Computed values

Within r2SCAN, AuInBi in C2/m is found to have a length of lattice vector a of 7.927 Å, a lattice parameter b of 4.578 Å, a c-axis lattice parameter of 9.146 Å, a D<sub>calc</sub> of 10.89 g/cm³, a nearest-neighbor distance averaged over all atoms of 2.830 Å and a mean interatomic distance between bismuth and its 3 nearest neighbouring atoms of 2.952 Å.
Within HISS, a BaV<sub>2</sub>F<sub>6</sub>(10-11) slab in P-31m (14.3 Å thick film) (remark: not the ground state) is found to have an E<sub>vac</sub> − E<sub>CBM</sub> of 1.19 eV.
Co<sub>8</sub>NiAg in P3m1 was studied in PET-OMat-S (machine-learned potential), where its elastic tensor component C<sub>44</sub> equals 55.32 GPa and its VRH Poisson's ratio equals 0.311.
Within LDA, the (001) surface of Ga2Al in P4/mmm (18.4 Å film) is found to have an electronic density of states near the Fermi level (within about 0.2 eV) of 0.343 states/eV per atom.
A (010)-cut slab of Ta<sub>3</sub>Al (thickness ≈ 10 Å, indices referred to the ordered cell, Ga substituted for the outermost Al) was studied in PBEsol, where its work function φ equals 4.50 eV.
a Mg<sub>5</sub>Zr<sub>4</sub>(110) slab in I4/mmm (13.9 Å thick film) was studied in HSE06, where its electronic density of states near the Fermi level (within about 0.2 eV) equals 0.782 states/eV per atom.
calcium zirconium trioxide in R-3 was studied in LDA (remark: doubtful: it includes the strain energy of another functional's geometry), where its E<sub>f</sub> equals -3.70 eV/atom. Measurements on CaZrO3 (perovskite, Pnma) find a formation enthalpy of -1766.9 kJ/mol (298.15 K).
Within r2SCAN, Fe-site Cu (CuFe) in Co<sub>2</sub>FeAl in Fm-3m (1 in every 8 substituted) is found to have a ΔE<sub>sub</sub> of 1.45 eV.
Neutral C in an interstitial position (C<sub>i</sub>) in delafossite PdCoO<sub>2</sub> (28-atom supercell) was studied in LDA, where its electronic density of states near the Fermi level (within about 0.4 eV) equals 0.350 states/eV per atom.
Within HSE06, neutral O in an interstitial position (O<sub>i</sub>) in YRhPtSi<sub>2</sub> in I-4m2 (25-atom cell, chemical potentials of the pure elements) (remark: doubtful: it includes the strain energy of another functional's geometry) is found to have a formation energy of -2.21 eV.
Within r2SCAN, MgNiIn<sub>5</sub> in P4/mmm is found to have a length of lattice vector a of 4.507 Å and a c-axis lattice parameter of 7.590 Å.
Within PBEsol, LaZn<sub>3</sub>Si in Fmm2 is found to have an electronic density of states near the Fermi level (within about 0.4 eV) of 0.286 states/eV per atom, an isotropic shear modulus μ (Hill approximation) of 59.61 GPa, a VRH-averaged elastic modulus E of 146.2 GPa, a VRH Poisson's ratio of 0.226, a longitudinal wave velocity of the polycrystalline aggregate of 5.041 km s⁻¹ and a v<sub>t</sub> (polycrystal) of 2.998 km s⁻¹.
A (100)-cut slab of Ti<sub>2</sub>Pd<sub>2</sub>Ag (thickness: approx. 15 Å, indexing: ordered cell) was studied in PBEsol (remark: doubtful: the cells may be in different spin or electronic states, so their differences needn't come from the stated change), where its electronic density of states near the Fermi level (within about 0.2 eV) equals 1.139 states/eV per atom.
Within rVV10, a neutral I vacancy defect (VI) (site 3 of 3) in Y<sub>2</sub>I<sub>3</sub> in C2/m (30-atom supercell) is found to have a total spin magnetic moment of the cell of 1 μ_B and a largest local magnetic moment (spin contribution) of 0.152 μ_B.
Within optB88-vdW, Rh<sub>3</sub>Cu in I4/mmm (remark: doubtful: it includes the strain energy of another functional's geometry) is found to have an E<sub>f</sub> of 0.09 eV/atom.
spinel CdAl2O4 in Fd-3m was studied in sX-LDA, where its theoretical E<sub>gap</sub> equals 4.34 eV.